[LDA] Ti2Nb2MoC5 [R-3m]: volume = 10 Å3/atom
[SCAN] CdZn9 [Amm2], at 10 GPa: calculated band-gap energy = 0.0 eV
[RPBE] ScTiC2 [R-3m], +1% uniaxial strain along [0001]: calculated band-gap energy = 0.0 eV
[PBE] RbMgScN2 [P-4m2]: E_form = -0.8 eV per atom
[PBEsol] rock-salt MgS [Fm-3m]: calculated minimum direct energy gap = 3.707 eV
[r²SCAN+rVV10] BiVSe4 [P2/m]: N(E) within ~0.2 eV of EF = 0.578 states/eV per atom, spin polarisation near the Fermi level = 37.88 %, largest atomic spin magnetic moment = 1.219 Bohr magnetons
[PBE] Ag6ZnAl [P4/mmm]: ρ_calc = 8.975 g/cm^3, avg. NN distance rNN = 2.888 Å, lattice constant a = 4.085 Å, c = 8.200 Å, mean bond length between the Al site and its 12 nearest neighbours = 2.889 Å
[PBE] YCuAl [P-62m]: N(E) within ~0.2 eV of EF = 0.530 states/eV per atom
[r²SCAN+rVV10] Sb2Se3 [Pnma], -3% uniaxial strain along [001]: calculated minimum direct energy gap = 0.924 eV [observed: unstrained Sb2Se3 (Pnma): smallest direct gap = 1.22 eV]
[rigid-ion Morse (force field)] cubic BaTiO3 [Pm-3m], +1.5% biaxial strain in the (110) plane, other dimensions held: energy difference ΔE with respect to the unstrained lattice = 6.877 meV per atom, mean in-plane stress (negative in compression) = 5.525 GPa
[SevenNet-0 (machine-learned potential)] ZnSc2Se4 [Fd-3m]: volume = 24 Å3/atom
[PBEsol+D3(BJ)] GaAlP2 [Cm], +1.2% uniaxial strain along [010]: mh* (harmonic average over directions) = 0.351 mₑ
[r2SCAN] WSiC2 [P3m1], -3.6% biaxial strain in the (0001) plane (remark: doubtful: it includes the strain energy of another functional's geometry): energy difference ΔE with respect to the unstrained lattice = 62.87 meV per atom
[MACE-MPA-0 (machine-learned potential)] Ga4AlP5 [I-4]: minimum optical phonon frequency ω_min at the Γ point (imaginary modes negative) = 104.3 1/cm
[PBE] ZnSn3O4 [P4/mmm]: ρ_calc = 5.555 g/cm^3, avg. NN distance rNN = 2.176 Å, lattice constant a = 3.423 Å, c = 12.39 Å, mean bond length between the Zn site and its 6 nearest neighbours = 2.249 Å
[HSE06@PBE] HfSSe [P2/m], -1% uniaxial strain along [001]: calculated band-gap energy = 1.1 eV
[PBE] GaAl2N3 [Cmcm]: lattice constant a = 3.319 Å, lattice parameter b = 17.24 Å, c = 4.401 Å, ρ_calc = 4.370 g/cm^3, avg. NN distance rNN = 1.903 Å
[PW91] L12 PdCu3 [Pm-3m] (remark: doubtful): mean Fermi velocity ⟨vF⟩ = 6.643 10⁵ m/s
[GFN1-xTB (tight binding)] SnSi3C4 [P3m1], +2.25% biaxial strain in the (0001) plane: calculated band-gap energy = 2.0 eV
[PET-MAD-S 1.6 (machine-learned potential)] BeNi [Pm-3m], +1.6% biaxial strain in the (001) plane, other dimensions held: energy difference ΔE with respect to the unstrained lattice = 5.567 meV per atom, mean in-plane stress (negative in compression) = 6.199 GPa
[PBEsol] MgCdHf2O6 [R3], +2.25% shear strain between [0001] and [11-20]: energy difference ΔE with respect to the unstrained lattice = 0.972 meV per atom, shear stress τ = 1.145 GPa
[SevenNet-0 (machine-learned potential)] TaNb2Ru3 [P4/mmm]: bulk elastic modulus = 216 GPa
[PBE] CuPt-ordered InGaSb2: volume = 33 Å3/atom
[PBEsol] NiAu [C2/m], -3% biaxial strain in the (100) plane (remark: doubtful): energy difference ΔE with respect to the unstrained lattice = 25.68 meV per atom
[PET-MAD-S 1.6 (machine-learned potential)] GeSiO4 [Cc], +1% biaxial strain in the (100) plane: volume = 15 Å3/atom
[PET-MAD-S 1.6 (machine-learned potential)] GeSnO4 [Cmmm]: volume = 11 Å3/atom
[PBE+D3(BJ)] RbBiO2 [R-3m]: average electron effective mass = 0.34 mₑ
[PBEsol] ZrTiO4 [Cm], +1.6% uniaxial strain along [010]: energy difference ΔE with respect to the unstrained lattice = 1.856 meV per atom, σ (uniaxial, tension positive) = 3.017 GPa
[SevenNet-0 (machine-learned potential)] Pb2TiRuO6 [Fm-3m]: E_form = -1.6 eV per atom
[MACE-MPA-0 (machine-learned potential)] Pb6SnSe7 [I4/mmm]: second-order elastic constant C44 = 13.40 GPa, isotropic Poisson ratio (VRH) = 0.290, longitudinal wave velocity of the polycrystalline aggregate = 3.090 km s⁻¹, polycrystalline transverse sound velocity = 1.682 km s⁻¹, Debye temperature derived from elastic moduli = 180.0 K
[PET-OMat-S+D3(BJ) (machine-learned potential)] Ge3Hf3N8 [P-6], -1% biaxial strain in the (0001) plane: volume = 14 Å3/atom
[PBEsol] In7P5As2 [R3m], +1.2% uniaxial strain along [0001]: lattice constant a = 4.188 Å, c = 72.88 Å, ρ_calc = 4.988 g/cm^3, avg. NN distance rNN = 2.571 Å, distance from phosphorus to the closest atom in its first coordination shell = 2.559 Å, longest P bond length in the first coordination shell = 2.564 Å